Si3GeTe4I4 (space group P1), -0.75% biaxial strain in the (010) plane by r2SCAN+D3(BJ) → maximum first-shell bond length around iodine 2.527 Å, (010) out-of-plane strain 0.281 %
Ba4PI4Br (space group No. 12), +1.6% biaxial strain in the (100) plane by r2SCAN meta-GGA → maximum first-shell bond length around iodine 3.636 Å, (100) out-of-plane strain -0.496 %